Simulation summary

DFT-PBEsol predicts that Ag2InO5Ta [No. 99] has a density of states within about 0.2 eV of the Fermi level of 0.056 states/eV per atom. PBE+U gives Eu3Mo2O9 [No. 167] a largest spin moment on one atom of 6.720 μB. r²SCAN+rVV10 predicts that ReSe4V [No. 187] (in the WReSe4 lattice) has a net moment of 0.27 μB/atom. DFT-PBEsol gives MnPd2 [No. 62] (+0.5% axial strain in the [001] direction) a longest distance from Pd to its first shell of neighbours of 2.780 Å and a mean transverse strain of -0.149 %. DFT (LDA) predicts that BiLi2NbO6 [No. 146] (remark: without LO-TO splitting) has a top optical phonon of 728 cm-1. optB88-vdW gives NbPS4 [No. 187] a density of states within about 0.2 eV of the Fermi level of 0.623 states/eV per atom. PBEsol+D3(BJ) predicts that C3PbSi2 [No. 44] (+2.4% axial strain in the [010] direction) has a mean electron mass of 0.27 m_e. DFT-r2SCAN predicts that MgCdCu2O4 [Pm] has a density of 5.479 g/cm³, a mean distance to the nearest neighbour of 1.975 Å, a lattice constant a of 5.205 Å, a lattice constant b of 3.416 Å, a lattice constant c of 5.617 Å and a β of the conventional cell of 95.90 °. DFT-PBEsol gives AlO2Rb [No. 227] (in the CsAlO2 lattice) a lowest optical phonon at the zone centre (negative if imaginary) of -121.4 cm⁻¹ and a mean electronic relative permittivity of 2.831. DFT-PBEsol predicts that Te3Tl5 [No. 140] (-1% isotropic strain within the (100) plane) has a lattice constant c of 12.58 Å, a density of 9.627 g/cm³, a mean distance to the nearest neighbour of 3.146 Å, a shortest distance from Tl to its first shell of neighbours of 3.145 Å, a longest distance from Tl to its first shell of neighbours of 4.011 Å and a strain normal to the (100) plane of 0.821 %. When unstrained Te3Tl5 (Cr5B3 type, I4/mcm) is measured, the density is 9.29 g/cm³ (X-ray density, X-ray diffraction). When unstrained Te3Tl5 (tetragonal, I4/mcm) is measured, a = 8.92, c = 12.61 Å. mBJ predicts that Ga2SeS [P63mc] (-2% uniaxial strain along [1-100]) has a hole mass (harmonic mean over directions) of 0.485 m_e. EAM (force field) gives Al2AuCu [No. 164] a lowest optical phonon at the zone centre (negative if imaginary) of 100.3 cm⁻¹. MACE-MPA-0 (machine-learned potential) predicts that ScCu2GaO4 [P-3m1] (-1.6% uniaxial strain along [0001]) has a volume of 12.4 Å³/atom. DFT-PBE predicts that O6SbSr2V [No. 6] (-1% axial strain in the [100] direction) has a longest distance from Sr to its first shell of neighbours of 2.856 Å and a mean transverse strain of 0.379 %. PBE+U predicts that KNi2O4Rb2 [No. 63] has a lattice constant a of 6.245 Å, a lattice constant b of 9.689 Å and a lattice constant c of 10.83 Å. MACE-MPA-0 (machine-learned potential) gives Al2GaInSe6 [No. 146] a lowest optical phonon at the zone centre (negative if imaginary) of 39.95 cm⁻¹.